DFT results

r2SCAN+D3(BJ) run on VReSe₄ [Cm], at 6 GPa finished: N(E) within ~0.2 eV of EF = 0.333 states/eV per atom
r²SCAN run on Sr₂Pd₄ZnGe₃ [P4̄m2] finished: N(E) within ~0.2 eV of EF = 0.479 states/eV per atom
EAM (force field) run on Co8NiAg [P3m1], +3% biaxial strain in the (11-20) plane, other dimensions held finished: strain energy = 22.82 meV/atom, average in-plane stress (tensile positive) = 9.646 GPa
r2SCAN+rVV10 run on Rh₂RuAl₄ [R3m], +2% biaxial strain in the (0001) plane finished: strain energy = 11.34 meV/atom, average in-plane stress (tensile positive) = 6.001 GPa
GGA-PBEsol run on Nb5Ag2 [I4/mmm] finished: N(E) within ~0.2 eV of EF = 0.859 states/eV per atom
GGA-PBEsol run on VBAsO [P4/nmm] finished: net magnetic moment μ = 0.66 μB/atom
GGA-PBEsol run on Na₂BiSbO₄ [C2] finished: formation energy = -1.46 eV atom⁻¹
HSE03 run on NbAgGe₂ [P4/nmm] (remark: without LO-TO splitting) finished: highest phonon wavenumber at q = 0 (without LO–TO splitting) = 255 1/cm
optPBE-vdW run on CsZnInCl₆ [P312] finished: electron effective mass = 0.72 m₀
HSE run on Ru₄PtNi [P3m1] finished: N(E) within ~0.2 eV of EF = 0.670 states/eV per atom
rev-vdW-DF2 run on ZrMo₃S₇Te [P3m1] finished: volume per atom = 19.7 A^3/atom
r²SCAN run on La₃Cu₂Sn₄ [C2/m], +2% biaxial strain in the (100) plane, other dimensions held finished: N(E) within ~0.2 eV of EF = 0.429 states/eV per atom, strain energy = 11.80 meV/atom, average in-plane stress (tensile positive) = 3.338 GPa